1. hexagonal La5Pb3S (P63/mcm): DFT-r2SCAN DOS at E_F 0.49 per eV per atom
2. monoclinic Ag2RuBr4F2 (C2/m): r²SCAN+rVV10 calculated bandgap 1.0 eV
3. monoclinic Ba4SrAg (C2/c): DFT-r2SCAN mean Ba Bader volume 50.8 Å3, mean Sr Bader volume 79.0 Å3, mean Ag Bader volume 45.7 Å3
4. tetragonal MgCo2Al3 (P4/mmm): DFT-r2SCAN bulk elastic modulus 107 GPa